r²SCAN molecular dynamics run on Si(100)-(2×1), with one F on each dimer atom, one impact of a neutral 25 eV Ar atom, incident along the normal, aimed at a point 0.1 Å from the highest atom, which is F, on a line that passes 0.11 Å from F 1.5 Å above the top and 0.60 Å from Si at the top, slab at 0 K (remark: one trajectory, not a mean) finished: final kinetic energy Ek of the atoms left behind after a 510 fs simulation = 6.26 eV, potential energy change at the end of the simulation (510 fs) = 8.74 eV, dissipated energy E_diss from damping that mimics the surrounding solid (end of run, 510 fs) = 8.81 eV
PBEsol on rescaled r²SCAN geometries run on Al₂Au (space group Fm3̄m), F bound to the Au vacancy, F coordinated by 2 Al (remark: not checked against measurements) finished: binding energy Eb between the vacancy and the F interstitial (zero-point vibrations omitted, positive if binding is favourable) = 1.78 eV, Eb(F–vacancy) for interstitial F (positive = bound, incl. r²SCAN ZPE) = 1.79 eV
LAK run on CaBe2Ge2-type Pt₂SrAs₂, DFT-r2SCAN optimised crystal structure finished: ballistic conductance per unit area across the (001) plane = 0.226 ×10¹⁵ S/m², ballistic conductance per unit area across the (100) plane = 0.575 ×10¹⁵ S/m², ballistic conductance per unit area across the (110) plane = 0.567 ×10¹⁵ S/m², ballistic conductance per unit area across the (101) plane = 0.538 ×10¹⁵ S/m², ballistic conductance per unit area across the (111) plane = 0.552 ×10¹⁵ S/m²
DFT-LDA run on polar orthorhombic (Pca21) ZrO2 with N on 3.12% of the anion sites and F on 3.12% of the anion sites, 0 GPa, relaxed Zr₃₂O₆₀N₂F₂ supercell, single domain, 1-axis on the long axis, 3-axis on the polarization vector as defined from cubic fluorite (remark: not checked against measurements) finished: piezoelectric coefficient d33 = -2.5 pm/V, piezoelectric coefficient d31 = -0.8 pm/V, piezoelectric coefficient d32 = -2.7 pm/V, piezoelectric coefficient d15 = -2.0 pm/V, piezoelectric coefficient d24 = 8.4 pm/V, substrate-clamped piezoelectric response d33,f along c = -3.74 pm/V
rev-vdW-DF2 run on NH on NiAl(110) with mixed Al/Ni termination, in-plane cell area 0.94 nm² (remark: not checked against measurements; the surface itself rearranges; at best metastable in rev-vdW-DF2) finished: integral formation energy per adsorbate at 13.8 nm⁻², NH₃(g)/H₂(g) references = 0.08 eV
HSE06 hybrid DFT run on an O vacancy in amorphous In-Ga-Zn oxide (In:Ga:Zn = 1:2:1), mean over 3 sites with 2 Ga + 1 Zn around the O site (remark: a learned potential made the glass; probably too shallow; leaves out levels buried in the valence band) finished: filled KS defect level vs. CBM, q = 0 = -2.03 eV
r2SCAN meta-GGA run on CoSi₂ (space group Fm3̄m), free-standing (111) slab, 0.31 nm thick,, 3 atomic layers thick, terminated on each side by Si 0.77 Å above the next Co plane before relaxation, current in the [12̄1] direction at 300 K (remark: not checked against measurements) finished: width-normalised Sharvin conductance GSh/W = 4.41 G₀/nm, area-normalized ballistic conductance = 1.12 ×10¹⁵ S/m², (G_bal/A)/(G_bal/A)_bulk = 1.37, σ/σ_bulk (same constant τ) = 1.51
r²SCAN+rVV10 run on free-standing (101) slab of polar orthorhombic (Pca21) Hf₀.₅Zr₀.₅O₂ with 8 cation layers, P ∥ c, alternating Hf/Zr planes, 1×2 cell, 3 OH⁻ (+ face) and 3 H⁺ (− face) adsorbed per 74 Å² (remark: not checked against measurements; sensitive to the arrangement of H) finished: E_vac(P+ face) − E_vac(P− face) = 1.01 eV, ionization energy shift with respect to the bare film (referenced to the bulk band edge, average of both faces) = -0.73 eV